Calculated properties

Si with 2 added Cu and 1 extra Si (configuration 844100) / our DFT code (PBEsol) / energy relative to the initial configuration: 1.26 eV
LaThPbSb (lanthanum thorium lead antimonide) (Pmm2, no. 25) / DFT-PBEsol / theoretical density: 8.81 g/cc / D(EF): 0.31 per eV per atom
GaN: GaN with 1 O and 3 H added, and 1 Ga and 1 N removed, in charge state +1, structure d2aa23 / our DFT code (PBEsol) / energy relative to the initial configuration: -2.43 eV
vacancy on a threefold site of HfO2 at a relative chemical potential Δμ(O) of −2 eV / our DFT code (r2SCAN, Freysoldt) (remark: Fermi level 2 eV below the conduction edge) / energy cost of forming the defect: 3.87 eV
intermetallic LaIrInSn2 (P4/nmm, no. 129) / DFT (r2SCAN) / computed band-gap energy: 0.00 eV
Sc2In2Zr3N4 (scandium indium zirconium nitride) (R-3m, no. 166) / DFT (r2SCAN) / net magnetization: 0.00 Bohr magnetons per atom
intermetallic LaIr2Ga2 (P4/nmm, no. 129) / DFT (LDA) / theoretical density: 12.15 g/cc / D(EF): 0.43 per eV per atom
RbPmF4 (rubidium promethium fluoride) (P4/mmm, no. 123) / DFT (r2SCAN) / volume per atom: 17.2 Å³ per atom
V3WB4 (vanadium tungsten boride) (Amm2, no. 38) / DFT (r2SCAN) / net magnetization: 0.00 Bohr magnetons per atom
LiEr2NS2 (P-3m1, no. 164) / DFT (r2SCAN) / volume per atom: 17.4 Å³ per atom
NaMgVO4 (R-3) / DFT (r2SCAN) / heat of formation: -2.66 eV per atom
BN (P63/mmc, no. 194) / DFT (r2SCAN) / r2SCAN high-frequency relative permittivity: 3.61 [experiment: electronic permittivity = 4.95 (hexagonal, in the basal plane, 298 K, pyrolytic, infrared reflectance)]
TaICl (F-43m, no. 216) / HSE06+D3 / computed band-gap energy: 2.08 eV
HO–Si(O)–Si–SH surface dimer under +0.5% strain / VASP (PBE, initial state) / O 1s binding energy shift: -0.31 eV / Si 2p chemical shift for the right-hand atom: 0.23 eV
ZrAl3-type MgPd3 / DFT (r2SCAN) / net magnetization: 0.00 Bohr magnetons per atom
CuTe2I (P21/c, no. 14) / r2SCAN+rVV10 / theoretical density: 5.90 g/cc / E_compound − E_competing phases: -24 meV atom⁻¹ / cohesive energy of the solid: 2.79 eV per atom
A15 Mo3Al (Pm-3n, no. 223), (211) face / DFT-PBE / surface energy: 2.87 J/m2
Rb2K2In2O3 (rubidium potassium indium oxide) (P-1, no. 2) / optB86b-vdW / net magnetization: 0.00 Bohr magnetons per atom
TbScCl6 (terbium scandium chloride) (R-3, no. 148) / r2SCAN+rVV10 / theoretical density: 3.38 g/cc / E_compound − E_competing phases: 43 meV atom⁻¹
Er2Ru2Pb (Cmmm) / DFT (r2SCAN) (remark: 4f moments left out; the magnetic order is undecided) / highest magnetic moment on any atom: 0.31 μB / magnetization: 0.00 T / spin polarization ratio at the Fermi energy (absolute value): 0.0 % / energy by which FM order is favored over the best competing order: -3 meV per magnetic atom
K2CuScCl6 (potassium copper scandium chloride) (R3, no. 146) / rev-vdW-DF2 / heat of formation: -1.90 eV per atom
melilite-type Ba2ZnGe2O7 / DFT (r2SCAN) / heat of formation: -2.38 eV per atom
intermetallic BaCe4Rh5 (Cmcm, no. 63), (010) face / DFT-PBE / surface energy: 0.15 J/m2
InTcO4(TeO3) (P-3, no. 147), (0001) face / HSE06, with the vacuum from r2SCAN+rVV10 / HSE06 ionisation potential (IP): 6.26 eV / HSE06 electron affinity of the most stable surface: 2.91 eV
DyNbO4 (dysprosium niobium oxide) (I41/a, no. 88) / DFT (r2SCAN) / volume per atom: 12.3 Å³ per atom
B2 PdBe (Pm-3m), (210) surface / DFT (r2SCAN) / surface energy: 1.91 J/m2
CuInS2 with Na impurities at 10^15 cm⁻³, obtained under growth conditions of T = 925 °C, anion share 1 and Cu share 1 / VASP (PBEsol) / log10 hole carrier concentration (cm-3): 20.68 / log10 of the compensating charge density in e/cm³: 18.32 / supersaturation in energy terms: -0.920 eV
L12 Pt3Sn, (221) face / DFT (r2SCAN) / surface energy: 1.53 J/m2
2H-TaS2 (P63/mmc, no. 194) / r2SCAN+rVV10 / computed band-gap energy: 0.13 eV
SnSb2Te4 (R-3m, no. 166) / vdW-DF3-opt2 / theoretical density: 6.41 g/cc / E_compound − E_competing phases: -1 meV atom⁻¹ / D(EF): 0.00 per eV per atom [experiment: density = 6.493 g/cm³ (trigonal, calculated from lattice parameters)]
elpasolite Cs2KYF6 / hybrid DFT (HSE06) / computed direct band gap: 8.76 eV
GaP with 45% GaAs, doped with 10^18 cm⁻³ Mg, grown at 1000 °C with anion share 0.77 and 10^−4 bar of hydrogen, annealed at 600 °C / our DFT code (r2SCAN) / log10 hole carrier concentration (cm-3): 17.92 / log₁₀ of the solute saturation concentration in cm⁻³: 19.64 / supersaturation in energy terms: -0.698 eV